With PET-OMat-S (machine-learned potential), we obtain for As2 Ni2 Sr1 Ti1 [R3m] a lowest optical phonon at the zone centre (negative if imaginary) of 72.13 cm⁻¹.

Calculations on NbMo7 [Im-3m] with MACE-MPA-0 (machine-learned potential) yield a lowest optical phonon at the zone centre (negative if imaginary) of 151.8 cm⁻¹.

With DFT (PBE), we obtain for quartz (SiO2) [P3_121] (-2% biaxial strain in the (0001) plane) a lowest optical phonon at the zone centre (negative if imaginary) of 123.9 cm⁻¹.

Calculations on CuAu-ordered InGaP2 [P-4m2] with DFT (PBE) yield a lowest optical phonon at the zone centre (negative if imaginary) of 80.70 cm⁻¹.

With DFT-LDA, we obtain for cubic BaCl2 [Fm-3m] a lowest optical phonon at the zone centre (negative if imaginary) of 144.4 cm⁻¹ and a mean electronic relative permittivity of 3.132.

With vdW-DF, we obtain for t-ZrO2 a lowest optical phonon at the zone centre (negative if imaginary) of 25.24 cm⁻¹.

With vdW-DF-cx, we obtain for Ge1 Mg1 Sr1 [F-43m] a lowest optical phonon at the zone centre (negative if imaginary) of 165.3 cm⁻¹.

Calculations on CsRbF2 [P4/mmm] with DFT (PBEsol) yield a lowest optical phonon at the zone centre (negative if imaginary) of 43.19 cm⁻¹.

With MACE-MPA-0 (machine-learned potential), we obtain for Co1 Pt1 Si2 [P2_1] a lowest optical phonon at the zone centre (negative if imaginary) of 80.14 cm⁻¹.

Calculations on RhCo3 [R-3m] with PET-OMat-S (machine-learned potential) yield a lowest optical phonon at the zone centre (negative if imaginary) of 92.66 cm⁻¹.

With r2SCAN meta-GGA, we obtain for Ba2 O6 Sb1 Sc1 [P4/mmm] a lowest optical phonon at the zone centre (negative if imaginary) of 97.53 cm⁻¹.

Calculations on Ge1 Si2 [P-3m1] (+3.6% biaxial strain in the (0001) plane) with r2SCAN meta-GGA yield a lowest optical phonon at the zone centre (negative if imaginary) of 77.89 cm⁻¹.

With PET-OMat-S (machine-learned potential), we obtain for Cd3 S5 Se1 Zn3 [P3m1] a lowest optical phonon at the zone centre (negative if imaginary) of 28.85 cm⁻¹.

Calculations on a freestanding sheet of Ge1 S2 (-0.8% biaxial strain in its plane) with DFT (PBEsol) yield a lowest optical phonon at the zone centre (negative if imaginary) of 119.1 cm⁻¹.

With PET-MAD-S 1.6 (machine-learned potential), we obtain for Hg1 S1 [P6_3mc] (+1.5% biaxial strain in the (0001) plane) a lowest optical phonon at the zone centre (negative if imaginary) of 18.81 cm⁻¹.

With MACE-MPA-0 (machine-learned potential), we obtain for Al8 Cu1 Nb1 Rh2 [Cmmm] a lowest optical phonon at the zone centre (negative if imaginary) of 21.19 cm⁻¹.